Simulation summary

Fe2Co3Si (iron cobalt silicide) [No. 65]; DFT-r2SCAN; D_calc 7.85 g/cc; energy above the lowest-energy combination of other phases 43 meV atom⁻¹; cohesive energy per atom 5.00 eV per atom; DOS at the Fermi level 0.29 per eV per atom